Simulation summary

formula & space group & system & functional & remark & result & experiment \\
\hline
RhF3 & R-3c & (01-12) surface, ending in half a plane of F over F and Rh & DFT (r2SCAN) & - & occupied surface-state energy relative to the VBM 0.34 eV; energy separation of unfilled surface states below the conduction-band bottom 0.64 eV; isotropic surface stress f (tensile positive) 0.5 N/m & - \\
Ba2Al2O5 & Imma & O vacancy, site 4c at 0.25 0.25 0.25, in the growth that favours it most & r2SCAN with HSE06 band edges & further charges may be stable; The perfect crystal gains by a distortion that a defect or a carrier set off in another calculation, so it is probably unstable at 0 K, and these numbers are for the undistorted form; From another starting structure this defect rearranged the whole cell, so a lower form exists, its energies are upper limits, and its levels may be wrong & E_form at the VBM (q = +2) -3.15 eV; E_form at the VBM (q = +1) -1.25 eV; E_form at the VBM (q = 0) 1.14 eV & - \\
sillenite Bi12SiO20 & - & small electron polaron & DFT (r2SCAN) & no self-trapped carrier was found & trapping energy E_trap 0.00 eV & - \\
V4GaC3 & P63/mmc & (0001) surface, ending in V over C & DFT (r2SCAN) & - & work function Φ 4.6 eV & - \\
Ca0.767Mg0.233CN2 & R-3m, No. 166 & randomly mixed alloy & DFT (r2SCAN) & - & alloy mixing energy E_mix 13.5 meV per atom; interaction parameter Ω 0.302 eV per shared site; crystallographic density Dx 2.34 g/cm³; departure of the cell volume from Vegard's law (positive if larger) -0.3 % & - \\
orthorhombic C3H9Cl3MnN2O2(100) & Pca2_1, No. 29 & outermost layer H, subsurface H & r2SCAN+U+rVV10 & - & occupied surface-state energy relative to the VBM 0.11 eV; isotropic surface stress f (tensile positive) 0.1 N/m & - \\
BiSbS3 & Pnma & (103) surface, ending in S (out of BiSbS) over Sb, BiS, S and S, from the bulk band edges & hybrid DFT (HSE06) & - & IP 5.8 eV & - \\
bismuthinite (Bi2S3) & Pnma, No. 62 & S-site P (PS), Wyckoff position 4c at (0.05, 0.25, 0.63) & hybrid DFT (HSE06) & further charges may be stable & (3+/1−) transition level above the valence band 1.03 eV; (3+/1−) transition level below the conduction band 0.95 eV & - \\
hexagonal Na3As(10-10) & P6_3/mmc, No. 194 & outermost layer half a layer of Na, subsurface Na2As & DFT (r2SCAN) & - & outward displacement of the outermost Na atoms relative to the slab centre -0.07 Å & - \\
CuSe2O5 & C2/c & (110) surface, ending in O over Se and 2 O & r2SCAN+rVV10 & - & sphere-integrated magnetic moment of the topmost copper atoms 0.64 Bohr magnetons & - \\
trigonal Pd2YLaAs2(10-12) & P-3m1, No. 164 & outermost layer As, subsurface Pd & DFT (r2SCAN) & - & work function Φ 3.3 eV & - \\
Ca2MgWO6 & P21/c & (001) surface, ending in Ca2O2 over 2 O, from the bulk band edges & DFT (r2SCAN) & - & conduction band minimum below the vacuum level 1.6 eV & - \\
monoclinic Cu2LaO4(111) & C2/c, No. 15 & outermost layer O, subsurface LaO, from the bulk band edges & hybrid DFT (HSE06) & - & IP 5.8 eV & - \\
tetragonal AlGa2Nb(112) & I-4m2, No. 119 & outermost layer AlGa2Nb, subsurface AlGa2Nb & DFT (r2SCAN) & - & work function Φ 4.3 eV & - \\
trigonal SiO2 & P3_221, No. 154 & diffusion of interstitial Ga, α-quartz, q = +3 & DFT (r2SCAN) & - & E_mig along [0 0 1] 0.11 eV; upper-bound estimate of the three-dimensional migration energy barrier 1.60 eV & - \\
Ba4TeSe2S & Imma & (013) surface, ending in half a plane of Ba over Se3S, from the bulk band edges & hybrid DFT (HSE06) & - & conduction band minimum below the vacuum level 1.5 eV & - \\
hexagonal Sn2In3IrCa3(10-10) & P-62m, No. 189 & outermost layer Ca, subsurface Sn & DFT (r2SCAN) & - & specific surface energy 0.8 J m-2 & - \\
LaCuO2 & P63/mmc & (10-11) surface, ending in half a plane of La over O & DFT (r2SCAN) & - & specific surface energy 0.9 J m-2 & - \\
8H-SiC & P63mc & - & DFT (r2SCAN) & - & cohesive energy 6.44 eV/atom; crystallographic density Dx 3.22 g/cm³ & SiC (6H, P63mc): density 3.211 g/cm³ (theoretical full density); SiC (phase not stated): cohesive energy 6.15 eV per atom \\
cubic AlGa3P4 & P-43m, No. 215 & interstitial H (H_i) & hybrid DFT (HSE06) & - & (1+/1−) transition level above the valence band 1.35 eV; (1+/1−) transition level below the conduction band 0.94 eV & - \\
orthorhombic InMg2PN4(110) & Pmn2_1, No. 31 & outermost layer In, subsurface N & DFT (r2SCAN) & - & occupied surface-state energy relative to the VBM 0.23 eV; energy separation of unfilled surface states below the conduction-band bottom 0.38 eV; isotropic surface stress f (tensile positive) 0.1 N/m & - \\
Mn0.5Ni0.5WO4 & P2/c, No. 13 & randomly mixed alloy & r2SCAN+U & - & mean absolute spin magnetic moment within Mn atomic spheres 4.14 Bohr magnetons; mean absolute spin magnetic moment within Ni atomic spheres 1.71 Bohr magnetons & - \\
CaV2O6 & C2/m & (010) surface, ending in CaV2O6 over CaV2O6, from the bulk band edges & hybrid DFT (HSE06) & - & conduction band minimum below the vacuum level 3.9 eV & - \\
T′-phase CuNd2O4(001) & - & outermost layer half a layer of CuO2, subsurface Nd, from the bulk band edges & DFT (r2SCAN) & 4f levels left out & IP 6.2 eV & - \\